Simulation summary

When B2 NiAl in Pm-3m (+1% uniaxial strain along [110]) is calculated with WC, the density of states within about 0.2 eV of the Fermi level is 0.417 states/eV per atom and the mean Fermi velocity is 6.968 10⁵ m/s.
We ran MGGAC on Ru2GaAl in Fm-3m and found that its density of states within about 0.2 eV of the Fermi level is 0.792 states/eV per atom and its mean Fermi velocity is 5.182 10⁵ m/s.
When Ta₂Sn₂S₇Se in P3m1, #156 is calculated with r2SCAN+rVV10 (remark: without LO-TO splitting), the top optical phonon is 386 cm⁻¹.
When Ta2Co in I4/mcm (+2% biaxial strain in the (110) plane, other dimensions held) is calculated with r²SCAN (remark: doubtful: the average over energy may be far from the value at the Fermi level itself, and can even change the other way), the density of states within about 0.2 eV of the Fermi level is 0.911 states/eV per atom.
When PtTeCl₂ in P2₁/m, #11 is calculated with r2SCAN+rVV10, the hole mass (harmonic mean over directions) is 1.036 m_e.
We ran HSE06+D3(BJ) on VS2 in R-3m (remark: doubtful) and found that its calculated band gap is 0.28 eV.
We ran GGA-PBEsol on VRh intermetallic in Cmmm, #65 and found that its electron-phonon coupling constant λ is 0.307 and its electrons' mean free path at 300 K is 6.771 nm.
When the rubidium sodium zinc antimonide RbNaZn₂Sb₂ in P3̄m1, #164 is calculated with r²SCAN, the hole mass (harmonic mean over directions) is 0.137 m_e.
When Hf2CdC in R-3m is calculated with HSE, the lowest optical phonon at the zone centre (negative if imaginary) is 76.51 cm⁻¹.
When Mg2ZnY2Mn in I4mm is calculated with AM05, the density of states within about 0.4 eV of the Fermi level is 0.899 states/eV per atom, the spin polarisation near the Fermi level is -19.97 % and the largest spin moment on one atom is 3.577 μB.
When InGaAsSb in Pmm2, #25 (-4.5% uniaxial strain along [100]) is calculated with DFT-LDA, the volume is 27.2 Å³ per atom.
We ran PET-OMat-S (machine-learned potential) on Hg2ZnSeTe2 in Cm and found that its energy of formation is -0.29 eV per atom.